Ba$_3$Mn$_7$O$_{10}$ (space group Pmmm, no. 47) was studied in r2SCAN+U, where its G-modulus equals 54 GPa and its Young's modulus equals 141 GPa.
In$_2$Sb$_2$Te$_5$ (space group R$\bar{3}$m, no. 166) was studied in r2SCAN+rVV10, where its G-modulus equals 16 GPa and its Young's modulus equals 39 GPa.
Within r2SCAN meta-GGA, Bi$_{12}$WMo$_3$Te$_2$O$_{36}$ (space group P1, no. 1) is found to have a G-modulus of 52 GPa and a Young's modulus of 120 GPa.
Within r2SCAN+rVV10, BaGe$_2$Te$_5$ (space group Fd$\bar{3}$m, no. 227) is found to have a G-modulus of 12 GPa and a Young's modulus of 30 GPa.
Within r2SCAN meta-GGA, Ra2BaNb2O8 (space group C2/c) is found to have a G-modulus of 24 GPa and a Young's modulus of 65 GPa.
Within r2SCAN+rVV10, K$_2$BaBi$_2$ (space group R$\bar{3}$m, no. 166) is found to have a G-modulus of 13 GPa and a Young's modulus of 33 GPa.
Within r2SCAN meta-GGA, La4Ag3AuTe8 (space group No. 1) is found to have a G-modulus of 20 GPa and a Young's modulus of 52 GPa.
Within r2SCAN meta-GGA, CaN$_2$ (space group I4/mmm, no. 139) is found to have a G-modulus of 33 GPa and a Young's modulus of 88 GPa.